{"formula": "boron nitride (BN)", "sg": "F4̄3m, cubic", "case": "recoiling B atom, bonded to 4 N, 184-atom cell at 0 K, kicked about 3° off [110], 38° from pointing at a bonded neighbour, on a line that passes 0.1 Å from the B atom 2.5 Å ahead, one trajectory after a recoil of 27.1 eV", "xc": "r²SCAN molecular dynamics", "excess potential energy over the defect-free crystal at t = 2.05 fs [eV]": 3.18, "excess potential energy over the defect-free crystal at t = 3.08 fs [eV]": 6.53, "excess potential energy over the defect-free crystal at t = 4.72 fs [eV]": 9.95, "excess potential energy over the defect-free crystal at t = 7.25 fs [eV]": 12.17, "excess potential energy over the defect-free crystal at t = 10.2 fs [eV]": 15.27, "excess potential energy over the defect-free crystal at t = 15.08 fs [eV]": 19.54}